r²SCAN+rVV10 run on Bi2GeSe4 [R-3m] finished: theoretical density = 7.08 g/cm³, E_hull (compound itself excluded from the hull) = 27 meV/atom, atomization energy per atom = 3.21 eV atom⁻¹
DD-r²SCANH with spin-orbit coupling run on CaGeN2 [I-42d] finished: calculated band gap = 4.7 eV
DFT (r2SCAN) run on W5Ta6Ti [Immm] finished: theoretical density = 16.81 g/cm³, E_hull (compound itself excluded from the hull) = 13 meV/atom, atomization energy per atom = 7.77 eV atom⁻¹, DOS at the Fermi level = 0.80 per eV per atom
DFT (r2SCAN) run on NbTi4Te8 [C2/m] (remark: the magnetic order is undecided) finished: maximum local magnetic moment = 1.00 μ_B, net magnetization = 0.10 T, magnitude of the spin polarisation P at the Fermi energy = 61 %, energetic preference for ferromagnetism over the lowest-lying alternative ordering = 3 meV per magnetic atom
DFT (r2SCAN) run on V2SrO5 [Pmmn] finished: maximum local magnetic moment = 0.69 μ_B, net magnetization = 0.00 T, energetic preference for ferromagnetism over the lowest-lying alternative ordering = -21 meV per magnetic atom
DFT (r2SCAN) run on InVO2 [C2/m] finished: incompressibility = 129 GPa
r²SCAN+rVV10 run on ScSbTe3 [Pnma] finished: modulus of rigidity (G) = 15 GPa, modulus of elasticity in tension = 37 GPa
DFT (r2SCAN) run on Hf3MnFe8 [P3m1], (01-11) surface finished: surface energy σ = 2.6 J m-2